Relaxed structures from a DFT study of interstitial Zn near the interface of amorphous HfO2 on amorphous In3GaZn2O8

They can include metastable forms and reference structures, such as a clean host or a free molecule. Learned potentials proposed many of the starting structures, and made any amorphous part.

A periodic cell (Ga10Hf40In30O160Zn21), relaxed in r2SCAN:
261
Lattice="11 0 0 0 11 0 0 0 26.6804" pbc="T T T"
O 4.376 5.657 0.237
In 1.737 9.274 0.295
O 5.037 10.994 0.465
O 3.496 8.224 0.627
Ga 0.794 4.071 0.767
O 10.496 5.374 0.895
In 9.633 1.793 1.014
Zn 5.044 1.869 1.084
O 0.452 7.757 1.132
Zn 6.928 7.416 1.444
O 7.424 9.664 1.427
O 6.986 5.279 1.482
O 8.873 7.334 1.548
In 9.647 9.356 1.809
O 0.519 2.591 1.869
O 0.713 10.209 1.899
O 1.952 5.018 1.977
In 3.702 6.452 2.032
In 4.816 9.502 1.954
In 1.776 0.975 2.316
In 8.889 5.274 2.343
Zn 7.238 0.339 2.416
O 3.539 2.156 2.414
Ga 0.783 6.446 2.436
O 9.235 0.356 2.501
O 6.392 2.205 2.52
Zn 5.975 4.071 2.597
O 5.386 7.599 2.709
O 9.109 3.195 2.756
O 3.125 10.385 2.981
O 2.2 7.311 3.27
Zn 3.025 3.794 3.353
O 4.588 5.019 3.471
O 5.782 10.632 3.562
O 10.548 5.861 3.672
Zn 4.328 0.885 3.801
In 1.58 9.18 3.814
O 10.308 9.037 3.897
Zn 7.768 2.41 3.979
In 10.934 3.481 4.016
O 0.668 1.33 4.24
O 7.888 5.618 4.228
In 9.968 0.077 4.566
In 5.739 6.588 4.665
In 9.243 7.36 4.714
O 8.011 0.665 4.946
O 1.845 3.852 4.874
O 7.266 8.072 4.888
O 3.512 1.376 5.425
In 6.644 9.915 5.387
O 7.01 3.084 5.652
O 9.737 3.677 5.684
O 3.863 6.885 5.773
Ga 8.034 4.657 5.858
O 1.879 9.128 5.878
In 1.55 1.433 6.215
In 2.588 5.258 6.252
O 6.273 5.472 6.35
O 4.746 9.711 6.413
O 10.753 0.117 6.539
O 9.853 8.032 6.582
Ga 3.413 8.422 6.657
Ga 4.233 0.444 6.847
Zn 5.449 3.577 6.846
In 7.613 1.45 6.952
Zn 0.315 9.222 7.004
O 7.493 10.377 7.247
O 5.548 1.57 7.427
O 8.751 5.388 7.447
O 0.955 5.597 7.448
O 3.763 4.16 7.52
In 10.503 4.046 7.696
O 2.704 0.44 7.849
Ga 9.074 7.137 7.941
O 0.822 2.373 7.968
O 9.036 2.346 8.12
Zn 6.419 6.042 8.15
O 2.969 8.108 8.478
In 10.312 0.613 8.566
O 6.325 4.059 8.787
O 7.476 7.612 8.769
O 0.522 9.774 8.909
Zn 1.327 6.685 9.001
In 7.014 9.739 9.136
O 10.323 7.052 9.294
Zn 5.375 1.317 9.418
Zn 2.091 2.091 9.403
In 2.629 10.014 9.436
In 4.326 4.447 9.548
O 4.873 10.395 9.638
O 7.237 1.153 9.749
In 7.979 3.35 9.78
O 9.997 4.285 9.824
O 5.297 6.396 9.769
O 9.066 10.043 9.766
O 3.975 2.456 9.942
O 2.643 5.628 10.177
Ga 10.499 8.8 10.283
O 10.416 1.248 10.522
In 3.677 7.407 10.555
O 2.284 0.543 10.772
Ga 9.744 5.945 10.807
O 1.236 7.853 10.752
In 6.944 7.097 11.031
O 1.624 3.024 11.221
O 7.948 5.287 11.19
O 6.577 9.132 11.178
In 8.531 0.577 11.27
O 9.108 7.685 11.369
In 10.58 3.083 11.602
O 3.42 9.139 11.621
Ga 5.052 10.123 11.598
Zn 0.721 0.397 11.835
O 8.467 2.709 11.794
In 3.534 1.957 11.983
O 4.015 4.09 12.134
In 2.026 4.877 12.073
O 10.823 9.691 12.084
O 10.843 5.282 12.193
O 5.39 0.89 12.275
O 5.275 6.829 12.502
In 1.38 8.351 12.777
Zn 8.063 4.26 12.911
O 10.763 1.513 13.148
In 9.126 8.81 13.126
O 8.079 10.723 13.081
Ga 4.981 5.167 13.214
O 2.251 6.493 13.458
O 2.583 1.005 13.625
O 5.135 9.834 13.652
O 6.396 4.167 13.798
O 10.685 7.588 13.948
O 1.185 3.923 13.959
Zn 5.785 8.025 13.99
O 7.662 7.776 14.105
Hf 6.324 0.387 14.194
O 9.224 4.686 14.404
Hf 0.053 5.668 14.372
Zn 3.347 10.358 14.36
Zn 9.699 0.724 14.641
Hf 1.103 2.058 14.659
O 2.202 8.778 14.74
O 4.328 5.322 14.986
O 5.223 1.96 15.063
O 8.023 0.456 15.431
Hf 3.106 6.945 15.365
O 0.417 10.956 15.365
Zn 8.303 6.755 15.53
O 10.339 2.429 15.677
Hf 5.808 3.926 15.736
O 4.85 7.982 15.721
O 1.505 5.846 15.957
O 5.756 10.697 16.113
O 2.401 2.351 16.208
O 10.001 6.005 16.278
O 7.474 2.846 16.413
Hf 9.229 3.939 16.385
O 7.007 5.445 16.358
O 3.082 10.677 16.351
Hf 1.292 9.725 16.584
Hf 4.269 1.237 16.738
O 7.61 7.964 17.079
Hf 5.805 8.959 17.23
Hf 7.782 0.967 17.323
O 4.541 3.472 17.294
O 2.474 7.809 17.324
O 10.79 8.281 17.388
O 0.114 4.116 17.569
O 9.525 10.656 17.614
Hf 0.587 6.394 17.691
Hf 2.004 3.317 17.879
O 5.822 1.276 18.116
O 8.636 4.63 18.245
Hf 7.073 6.017 18.322
Hf 9.04 8.801 18.339
O 9.208 2.007 18.371
O 5.262 7.337 18.387
O 1.341 10.621 18.462
O 7.269 10.11 18.564
O 3.314 1.871 18.654
O 2.156 5.167 18.757
O 4.597 9.816 18.752
O 0.834 2.141 19.08
Hf 10.542 0.478 19.18
Hf 3.465 8.084 19.156
Hf 5.147 3.007 19.319
O 5.989 4.77 19.304
Hf 10.105 3.639 19.4
O 8.348 7.134 19.488
O 10.631 5.774 19.553
O 1.389 7.681 19.746
Hf 2.575 0.54 20.045
O 10.008 9.504 19.98
O 6.747 2.096 20.125
Hf 6.108 10.933 20.101
O 3.652 6.667 20.573
O 4.512 1.027 20.71
Hf 1.496 5.739 20.665
O 2.926 9.576 20.722
O 9.88 1.824 20.778
O 8.686 4.169 20.838
O 0.751 0.099 20.978
O 4.295 3.689 21.078
O 0.494 3.943 21.059
Hf 9.243 6.159 21.16
Hf 0.676 9.011 21.239
O 7.782 0.206 21.381
Hf 8.047 2.342 21.562
O 5.824 9.506 21.553
O 2.343 1.901 21.654
O 0.084 6.902 21.894
Hf 4.465 5.575 22.045
O 8.161 7.638 22.048
Hf 0.418 2.099 22.152
O 6.46 5.465 22.365
O 2.346 5.596 22.499
Hf 8.044 9.569 22.546
Hf 4.128 2.148 22.578
Hf 4.015 9.182 22.599
O 10.135 9.403 22.733
O 1.969 8.563 22.814
O 6.385 2.252 22.979
O 4.085 0.126 23.122
O 9.006 5.426 23.085
O 4.659 7.343 23.243
O 9.127 2.42 23.355
O 4.32 4.077 23.587
O 0.642 0.637 23.713
Zn 6.348 4.077 23.73
O 0.544 3.256 23.814
Hf 7.445 6.67 23.803
Hf 1.401 6.84 23.804
O 7.236 8.673 24.201
O 8.592 10.838 24.214
O 3.249 1.995 24.545
Hf 9.783 4.203 24.505
Hf 10.495 10.17 24.642
Hf 7.619 1.605 24.708
O 3.884 9.224 24.779
O 6.149 0.227 24.87
O 0.027 5.853 24.911
O 5.91 5.827 24.956
O 2.842 6.216 25.02
O 7.79 3.645 25.133
Hf 4.106 0.177 25.238
O 0.598 8.454 25.218
Hf 1.133 1.823 25.32
O 8.515 6.242 25.482
Hf 4.528 7.355 25.514
Hf 3.743 4.243 25.558
Hf 7.274 9.858 26.064
O 10.768 0.514 26.152
O 10.464 3.09 26.153
O 9.276 9.108 26.159
O 2.335 0.26 26.309
O 5.253 3.128 26.294
O 2.077 3.475 26.284
Hf 10.105 7.097 26.35
Zn 6.66 4.681 26.421
O 6.091 8.23 26.498
O 7.957 1.02 26.594

A periodic cell (Ga10Hf40In30O160Zn21, charge +1, net moment 1 μB), relaxed in r2SCAN:
261
Lattice="11 0 0 0 11 0 0 0 26.6804" pbc="T T T"
O 4.378 5.672 0.25
In 1.73 9.278 0.288
O 5.055 10.998 0.483
O 3.487 8.235 0.645
Ga 0.796 4.077 0.766
O 10.509 5.39 0.917
In 9.642 1.795 1.012
Zn 5.058 1.874 1.085
O 0.436 7.779 1.145
O 7.433 9.668 1.439
O 6.993 5.281 1.49
Zn 6.928 7.418 1.451
O 8.87 7.338 1.577
In 9.646 9.362 1.806
O 0.532 2.602 1.887
O 0.716 10.213 1.913
O 1.954 5.024 1.98
In 3.695 6.463 2.038
In 4.821 9.5 1.952
In 1.803 0.973 2.252
Zn 7.234 0.352 2.398
O 3.552 2.157 2.42
In 8.892 5.275 2.352
Ga 0.774 6.448 2.43
O 9.238 0.364 2.504
O 6.406 2.218 2.523
Zn 5.965 4.075 2.58
O 5.381 7.602 2.723
O 9.121 3.196 2.765
O 3.127 10.39 2.979
Zn 3.027 3.798 3.338
O 2.188 7.314 3.272
O 4.591 5.022 3.471
O 5.783 10.644 3.559
O 10.547 5.875 3.68
Zn 4.314 0.876 3.812
In 1.576 9.188 3.792
O 10.306 9.053 3.902
Zn 7.772 2.414 3.983
In 10.951 3.463 4.01
O 0.688 1.308 4.233
O 7.897 5.622 4.236
In 9.968 0.092 4.556
In 5.743 6.589 4.666
In 9.244 7.363 4.703
O 8.014 0.666 4.947
O 1.85 3.868 4.854
O 7.271 8.08 4.87
O 3.512 1.37 5.438
In 6.641 9.918 5.376
O 7.021 3.082 5.659
O 9.75 3.661 5.672
O 3.858 6.886 5.762
Ga 8.045 4.651 5.857
O 1.872 9.142 5.855
In 1.551 1.381 6.217
In 2.594 5.253 6.25
O 6.281 5.476 6.345
O 4.743 9.707 6.39
O 10.74 0.103 6.53
O 9.857 8.015 6.57
Ga 3.402 8.425 6.644
Ga 4.237 0.433 6.861
Zn 5.458 3.574 6.852
In 7.613 1.442 6.961
Zn 0.313 9.21 6.996
O 7.485 10.368 7.234
O 5.55 1.565 7.422
O 8.768 5.375 7.436
O 0.963 5.587 7.445
O 3.776 4.169 7.516
In 10.516 4.033 7.69
O 2.7 0.402 7.845
Ga 9.083 7.123 7.937
O 0.832 2.356 7.95
O 9.049 2.338 8.108
Zn 6.415 6.038 8.148
O 2.965 8.1 8.459
In 10.315 0.603 8.566
O 6.33 4.053 8.781
O 7.485 7.602 8.754
O 0.517 9.768 8.894
Zn 1.342 6.686 8.997
In 7.015 9.726 9.127
O 10.336 7.046 9.285
Zn 5.384 1.315 9.424
Zn 2.085 2.077 9.402
In 2.627 9.986 9.452
In 4.329 4.441 9.554
O 4.888 10.392 9.617
O 7.249 1.157 9.73
In 7.988 3.349 9.774
O 10.003 4.277 9.813
O 5.302 6.389 9.763
O 9.065 10.042 9.751
O 3.972 2.448 9.927
O 2.646 5.63 10.177
Ga 10.497 8.797 10.276
O 10.419 1.245 10.517
In 3.694 7.388 10.586
O 1.247 7.873 10.743
O 2.278 0.537 10.762
Ga 9.749 5.939 10.798
In 6.949 7.088 11.033
O 1.625 3.021 11.209
O 7.953 5.281 11.178
O 6.579 9.12 11.163
In 8.533 0.576 11.265
O 9.112 7.682 11.354
In 10.582 3.078 11.605
O 3.432 9.149 11.589
Ga 5.064 10.125 11.586
Zn 0.723 0.394 11.841
O 8.469 2.707 11.785
In 3.534 1.953 11.975
O 4.021 4.089 12.112
In 2.026 4.869 12.074
O 10.814 9.69 12.075
O 10.844 5.277 12.183
O 5.393 0.891 12.256
O 5.255 6.831 12.484
In 1.363 8.345 12.778
Zn 8.062 4.255 12.908
O 10.76 1.51 13.147
In 9.115 8.805 13.118
O 8.066 10.712 13.065
Ga 4.975 5.165 13.208
O 2.257 6.495 13.443
O 2.58 1.002 13.613
O 5.134 9.836 13.642
O 6.393 4.172 13.788
O 1.184 3.92 13.95
O 10.674 7.581 13.938
Zn 5.777 8.025 13.984
O 7.651 7.744 14.073
Hf 6.324 0.387 14.191
O 9.225 4.674 14.397
Hf 0.046 5.661 14.37
Zn 3.345 10.358 14.359
Zn 9.706 0.727 14.653
Hf 1.106 2.055 14.661
O 2.199 8.777 14.73
O 4.324 5.322 14.977
O 5.219 1.958 15.055
O 8.024 0.447 15.421
Hf 3.103 6.947 15.361
O 0.424 10.958 15.364
Zn 8.292 6.756 15.527
O 10.345 2.43 15.679
Hf 5.808 3.925 15.73
O 4.848 7.985 15.715
O 1.498 5.849 15.95
O 5.758 10.699 16.111
O 2.402 2.354 16.207
O 9.993 6.002 16.272
O 3.084 10.677 16.348
O 7.472 2.84 16.403
Hf 9.224 3.937 16.386
O 7.005 5.441 16.357
Hf 1.293 9.725 16.589
Hf 4.271 1.239 16.738
O 7.607 7.966 17.073
Hf 5.801 8.959 17.231
Hf 7.779 0.962 17.318
O 4.548 3.47 17.292
O 2.471 7.811 17.322
O 10.787 8.279 17.388
O 0.109 4.118 17.572
O 9.523 10.655 17.613
Hf 0.581 6.391 17.687
Hf 1.998 3.316 17.881
O 5.822 1.276 18.12
O 8.631 4.628 18.247
Hf 7.068 6.016 18.323
Hf 9.037 8.8 18.339
O 9.201 2.005 18.372
O 5.257 7.336 18.383
O 1.34 10.622 18.464
O 7.266 10.108 18.565
O 3.312 1.874 18.657
O 2.15 5.167 18.759
O 4.594 9.815 18.757
O 0.829 2.142 19.083
Hf 10.537 0.478 19.181
Hf 3.462 8.083 19.157
Hf 5.146 3.01 19.32
O 5.985 4.773 19.31
Hf 10.098 3.64 19.402
O 8.341 7.134 19.492
O 10.626 5.775 19.558
O 1.387 7.683 19.752
Hf 2.574 0.541 20.046
O 10.008 9.504 19.981
O 6.741 2.097 20.134
Hf 6.106 10.935 20.103
O 3.649 6.666 20.578
O 4.508 1.025 20.718
Hf 1.491 5.74 20.666
O 2.924 9.577 20.73
O 9.876 1.826 20.78
O 8.684 4.173 20.848
O 0.748 0.102 20.982
O 4.297 3.69 21.087
O 0.492 3.942 21.065
Hf 9.236 6.163 21.162
Hf 0.671 9.013 21.241
O 7.781 0.207 21.387
Hf 8.045 2.341 21.566
O 5.824 9.511 21.567
O 2.342 1.901 21.66
O 0.078 6.905 21.9
Hf 4.459 5.576 22.048
Hf 0.418 2.1 22.149
O 8.155 7.643 22.059
O 6.454 5.473 22.376
O 2.342 5.598 22.506
Hf 4.125 2.148 22.583
Hf 4.007 9.189 22.604
Hf 8.027 9.572 22.555
O 10.124 9.411 22.743
O 1.961 8.567 22.823
O 6.386 2.253 22.992
O 4.088 0.127 23.138
O 9.002 5.434 23.098
O 4.648 7.351 23.257
O 9.127 2.418 23.364
O 4.318 4.075 23.598
O 0.647 0.636 23.726
Zn 6.345 4.08 23.731
O 0.542 3.255 23.821
Hf 7.44 6.674 23.81
Hf 1.398 6.843 23.803
O 7.223 8.676 24.219
O 8.58 10.84 24.233
Hf 9.784 4.203 24.501
O 3.241 1.989 24.558
Hf 10.489 10.177 24.64
Hf 7.615 1.613 24.715
O 3.861 9.233 24.799
O 6.141 0.236 24.888
O 0.02 5.861 24.921
O 5.902 5.834 24.964
O 2.836 6.223 25.034
O 7.794 3.651 25.138
O 0.594 8.464 25.229
Hf 4.105 0.182 25.252
Hf 1.138 1.833 25.321
O 8.501 6.258 25.505
Hf 4.521 7.363 25.517
Hf 3.748 4.256 25.569
Hf 7.269 9.863 26.072
O 10.777 0.521 26.164
O 10.471 3.106 26.17
O 9.276 9.116 26.178
O 5.258 3.143 26.312
O 2.084 3.48 26.294
O 2.35 0.29 26.38
Zn 6.675 4.7 26.419
Hf 10.101 7.103 26.354
O 6.074 8.246 26.525
O 7.955 1.032 26.611

A periodic cell (Ga10Hf40In30O160Zn21, charge +2), relaxed in r2SCAN:
261
Lattice="11 0 0 0 11 0 0 0 26.6804" pbc="T T T"
O 4.405 5.664 0.324
In 1.849 9.164 0.275
O 3.953 0.121 0.582
Ga 0.848 4.095 0.732
O 3.621 8.233 0.678
O 10.473 5.35 0.889
Zn 4.77 1.789 1.144
In 9.628 1.861 1.184
O 0.444 7.765 1.182
O 6.847 9.887 1.197
O 7.099 5.32 1.327
Zn 6.901 7.465 1.413
O 8.846 7.446 1.623
In 9.848 9.342 1.769
O 0.834 10.272 1.772
O 0.524 2.625 1.868
O 1.957 5.044 1.956
In 4.8 9.617 1.973
Zn 5.852 4.099 2.078
In 3.732 6.499 2.075
Zn 7.172 0.419 2.294
In 1.796 0.995 2.43
O 6.355 2.247 2.396
In 8.877 5.297 2.376
O 9.167 0.223 2.458
Ga 0.798 6.43 2.45
O 3.488 2.193 2.609
O 5.409 7.659 2.725
O 9.089 3.191 2.836
O 3.104 10.399 3.182
O 4.702 5.011 3.35
O 2.198 7.313 3.275
Zn 3.084 3.902 3.402
O 5.763 10.752 3.584
O 10.535 5.9 3.664
O 10.389 9.09 3.895
In 1.595 9.157 3.851
Zn 4.275 0.886 3.983
Zn 7.56 2.476 3.962
In 10.956 3.508 4.068
O 0.615 1.325 4.265
O 7.928 5.665 4.26
In 9.889 0.101 4.568
In 5.794 6.593 4.626
In 9.243 7.402 4.687
O 1.837 4.029 4.813
O 7.3 8.163 4.77
O 7.973 0.737 4.923
In 6.62 9.959 5.366
O 3.445 1.386 5.575
O 7.01 3.129 5.693
O 9.76 3.7 5.696
O 3.858 6.927 5.669
Ga 8.058 4.681 5.897
O 1.853 9.214 5.879
In 1.506 1.175 6.299
In 2.604 5.317 6.289
O 6.314 5.561 6.353
O 4.738 9.736 6.371
O 10.667 0.038 6.52
O 9.864 7.966 6.562
Ga 3.403 8.447 6.615
Zn 5.471 3.604 6.906
Ga 4.226 0.422 6.986
In 7.606 1.462 6.985
Zn 0.308 9.152 7.048
O 7.497 10.379 7.205
O 5.55 1.585 7.424
O 3.814 4.266 7.535
O 8.79 5.337 7.487
O 0.977 5.585 7.482
In 10.562 4.014 7.715
O 2.682 0.291 7.934
O 0.832 2.289 7.947
Ga 9.114 7.079 7.962
O 9.076 2.343 8.085
Zn 6.335 6.079 8.183
O 2.89 8.073 8.343
In 10.278 0.582 8.586
O 7.503 7.589 8.741
O 6.324 4.088 8.792
O 0.479 9.774 8.887
Zn 1.448 6.738 9.015
In 7.011 9.701 9.1
O 10.393 7.044 9.292
Zn 2.094 1.961 9.4
Zn 5.418 1.337 9.464
In 4.309 4.465 9.604
In 2.614 9.804 9.56
O 4.964 10.401 9.574
O 7.289 1.212 9.685
O 9.039 10.043 9.735
In 8.008 3.381 9.762
O 10.041 4.257 9.816
O 5.268 6.426 9.832
O 3.967 2.445 9.887
O 2.631 5.657 10.243
Ga 10.488 8.81 10.283
O 10.427 1.215 10.53
O 1.318 8.031 10.722
O 2.301 0.469 10.762
Ga 9.79 5.925 10.793
In 6.998 7.08 11.012
In 3.749 7.215 11.088
O 1.643 2.977 11.202
O 7.993 5.272 11.158
O 6.63 9.107 11.165
In 8.518 0.581 11.256
O 9.152 7.675 11.343
In 10.597 3.044 11.61
O 3.537 9.171 11.594
Ga 5.14 10.142 11.562
O 8.483 2.703 11.766
Zn 0.753 0.39 11.865
In 3.556 1.93 11.945
O 4.056 4.091 12.066
In 2.024 4.806 12.117
O 10.791 9.703 12.092
O 5.435 0.905 12.212
O 10.86 5.256 12.187
O 5.377 6.78 12.531
In 1.331 8.355 12.803
Zn 8.044 4.23 12.894
O 8.053 10.705 13.034
In 9.119 8.807 13.12
O 10.811 1.517 13.16
Ga 4.984 5.116 13.245
O 2.583 6.608 13.196
O 2.605 1.002 13.578
O 5.201 9.87 13.669
O 6.386 4.088 13.769
O 10.699 7.516 13.892
O 1.224 3.939 13.96
O 7.709 7.681 14.048
Zn 5.864 8.061 13.971
Hf 6.364 0.425 14.207
Zn 3.376 10.372 14.336
O 9.185 4.608 14.406
Hf 10.966 5.599 14.38
Zn 9.778 0.724 14.671
Hf 1.185 2.044 14.689
O 2.23 8.778 14.691
O 4.311 5.289 14.984
O 5.178 1.922 15.074
Hf 3.146 6.984 15.329
O 8.093 0.385 15.396
O 0.481 10.958 15.386
Zn 8.276 6.697 15.548
O 10.424 2.432 15.65
Hf 5.809 3.879 15.735
O 4.895 7.985 15.656
O 1.488 5.923 15.825
O 2.458 2.381 16.238
O 5.86 10.77 16.171
O 7.478 2.777 16.335
O 9.993 5.946 16.266
O 3.11 10.72 16.295
Hf 9.237 3.853 16.407
O 6.937 5.434 16.363
Hf 1.357 9.74 16.649
Hf 4.342 1.197 16.84
O 7.652 7.947 17.02
Hf 5.831 8.942 17.175
Hf 7.803 0.897 17.301
O 4.684 3.393 17.341
O 2.53 7.827 17.294
O 10.811 8.286 17.368
O 0.13 4.096 17.595
Hf 0.643 6.415 17.633
O 9.504 10.658 17.679
Hf 2.004 3.299 17.923
O 9.257 2.063 18.202
O 8.579 4.612 18.208
O 5.961 1.265 18.305
Hf 7.027 6.003 18.326
Hf 9.045 8.778 18.325
O 5.301 7.373 18.38
O 4.518 9.898 18.515
O 7.248 10.019 18.506
O 1.296 10.639 18.492
O 3.366 1.87 18.681
O 2.201 5.175 18.703
Hf 10.495 0.543 19.224
O 0.899 2.111 19.155
Hf 3.588 8.146 19.262
Hf 5.247 2.981 19.399
Hf 9.995 3.666 19.395
O 5.936 4.829 19.388
O 8.318 7.151 19.432
O 10.674 5.877 19.465
O 1.484 7.699 19.707
Hf 5.973 10.721 20.031
Hf 2.508 0.646 20.093
O 9.981 9.398 20.073
O 6.83 2.399 20.491
Hf 1.549 5.775 20.597
O 3.657 6.638 20.642
O 4.53 1.015 20.723
O 9.78 1.921 20.651
O 2.766 9.666 20.711
O 8.705 4.481 20.753
O 5.205 9.06 20.892
O 0.63 0.152 21.016
O 0.463 4.018 20.995
Hf 9.326 6.339 21.045
O 4.239 3.623 21.083
Hf 0.759 9.039 21.17
O 7.457 10.7 21.349
O 2.278 1.85 21.77
O 0.159 6.94 21.877
Hf 0.258 2.214 22.007
Hf 7.519 3.335 22.019
O 8.066 7.652 21.977
Hf 4.464 5.412 22.078
O 6.478 5.101 22.334
O 2.348 5.574 22.468
Hf 4.027 9.025 22.512
Hf 8.387 9.533 22.55
Hf 4.169 2.098 22.591
O 2.057 8.502 22.81
O 10.415 9.358 22.888
O 8.919 5.523 22.998
O 9.253 2.728 23.1
O 4.178 10.951 23.078
O 6.173 2.26 23.217
O 5.022 7.243 23.179
O 4.101 4.01 23.579
Hf 7.206 6.617 23.635
O 0.065 0.934 23.742
O 0.645 3.397 23.756
Hf 1.467 6.799 23.759
O 7.295 8.695 24.077
O 8.706 10.765 24.302
Hf 9.819 4.422 24.362
O 3.214 1.829 24.581
O 3.921 8.999 24.74
Hf 10.82 10.076 24.754
Hf 9.136 1.622 24.935
O 5.829 5.653 24.954
O 0.09 5.871 24.95
O 2.934 6.198 24.985
Hf 1.204 1.983 25.125
O 8.034 3.477 25.129
Hf 3.921 10.954 25.146
Zn 6.357 2.127 25.166
O 5.933 0.151 25.307
O 0.661 8.266 25.296
O 8.518 6.229 25.391
O 1.788 10.718 25.432
Hf 3.871 4.302 25.526
Hf 4.632 7.276 25.568
Hf 7.337 9.834 25.858
O 10.465 3.106 25.999
O 10.61 0.71 26.155
Zn 7.126 4.865 26.163
O 2.142 3.5 26.268
Hf 10.114 7.071 26.338
O 6.327 8.059 26.31
O 9.428 9.149 26.251
O 5.247 3.084 26.45
O 8.016 1.179 26.559
